DFT results

PrPt2 (Fd-3m, cubic) by r2SCAN meta-GGA => imaginary dielectric function ε_2 (interband only) at 3 eV 15, imaginary dielectric function ε_2 (interband only) at 5 eV 8.5